{"formula": "ZnCd5S5Te", "sg": "P3m1, No. 156", "case": "Ag-for-Cd substitution (Ag_Cd) (site 3 of 5), 1/20 substitution", "xc": "DFT-r2SCAN", "remark": "doubtful: the moment doesn't fit the electron count, so bands are partly filled on this k-mesh", "net spin magnetization integrated over the cell [μ_B]": 0.555, "maximum atom-resolved spin moment [μ_B]": 0.057}
{"formula": "AgNa2SbBr6", "sg": "R3, No. 146", "case": "neutral Br vacancy defect (Vac_Br) (site 2 of 2), supercell size: 30 atoms", "xc": "DFT-PBEsol", "net spin magnetization integrated over the cell [μ_B]": 1, "maximum atom-resolved spin moment [μ_B]": 0.381}
{"formula": "D03 Fe3Ge", "xc": "DFT-HSE06", "remark": "doubtful", "net spin magnetization integrated over the cell [μ_B]": 33.27}
{"formula": "2H-MoSe2", "sg": "P63/mmc", "case": "Sn substituting for Mo, 1 in 8", "xc": "DFT-PBEsol", "remark": "doubtful: the moment doesn't fit the electron count, so bands are partly filled on this k-mesh", "net spin magnetization integrated over the cell [μ_B]": 1.25, "maximum atom-resolved spin moment [μ_B]": 0.328}
{"formula": "MgPbSnSe3", "sg": "P3m1", "case": "Ga substituting for Sn, 1 in 4", "xc": "DFT (LDA)", "remark": "doubtful", "net spin magnetization integrated over the cell [μ_B]": 0.003, "maximum atom-resolved spin moment [μ_B]": 0.000}
{"formula": "PtTiSr2O6", "sg": "I4/m, No. 87", "case": "Ga-for-Pt substitution (Ga_Pt), 1/4 substitution", "xc": "vdW-DF2", "remark": "doubtful: the moment doesn't fit the electron count, so bands are partly filled on this k-mesh", "net spin magnetization integrated over the cell [μ_B]": 0.552, "maximum atom-resolved spin moment [μ_B]": 0.120}
{"formula": "SrPbHf2O6", "sg": "Amm2", "case": "Nb substituting for Hf, 1 in 6", "xc": "DFT-PBEsol", "net spin magnetization integrated over the cell [μ_B]": 1, "maximum atom-resolved spin moment [μ_B]": 0.375}
{"formula": "wolframite-type NbInO4", "case": "Mo-for-Nb substitution (Mo_Nb), 1/4 substitution", "xc": "OFR2", "net spin magnetization integrated over the cell [μ_B]": 1, "maximum atom-resolved spin moment [μ_B]": 0.739}
{"formula": "KAsSe2", "sg": "Cc", "case": "I substituting for Se (site 2 of 4), 1 in 16", "xc": "PBEsol+D3(BJ)", "net spin magnetization integrated over the cell [μ_B]": 1, "maximum atom-resolved spin moment [μ_B]": 0.164}
{"formula": "MnCa5Se6", "sg": "C2/m, No. 12", "case": "neutral Ca vacancy defect (Vac_Ca) (site 1 of 3), supercell size: 36 atoms", "xc": "DFT-PBEsol", "net spin magnetization integrated over the cell [μ_B]": 13, "maximum atom-resolved spin moment [μ_B]": 4.172}
{"formula": "ordered TaMoSe2.5Te1.5", "sg": "P3m1, No. 156", "case": "neutral Ta antisite on the Mo site (Ta_Mo) (next to 6 Se), supercell size: 36 atoms", "xc": "rVV10", "remark": "doubtful", "net spin magnetization integrated over the cell [μ_B]": 0.000}
{"formula": "LiMnPO4", "sg": "Cmcm", "case": "neutral O vacancy (3-fold site), 28-atom cell", "xc": "mBEEF", "remark": "not the ground state", "net spin magnetization integrated over the cell [μ_B]": 20, "maximum atom-resolved spin moment [μ_B]": 4.607}
{"formula": "Ba2SiO2S2", "sg": "P2_1/m, No. 11", "case": "As-for-S substitution (As_S) (5-fold site), 1/8 substitution", "xc": "DFT-r2SCAN", "net spin magnetization integrated over the cell [μ_B]": 1, "maximum atom-resolved spin moment [μ_B]": 0.367}
{"formula": "fergusonite TaYO4", "sg": "C2/c, No. 15", "case": "Mo-for-Ta substitution (Mo_Ta), doped with 25% molybdenum", "xc": "DFT-PBEsol", "net spin magnetization integrated over the cell [μ_B]": 1, "maximum atom-resolved spin moment [μ_B]": 0.507}
{"formula": "bixbyite Y2O3", "case": "As-for-O substitution (As_O), 1/24 substitution", "xc": "AM05", "net spin magnetization integrated over the cell [μ_B]": 1, "maximum atom-resolved spin moment [μ_B]": 0.401}
{"formula": "Ga2BaSe4", "sg": "Cccm, No. 66", "case": "P-for-Se substitution (P_Se) (site 1 of 2), 1/16 substitution", "xc": "DFT-r2SCAN", "net spin magnetization integrated over the cell [μ_B]": 1, "maximum atom-resolved spin moment [μ_B]": 0.449}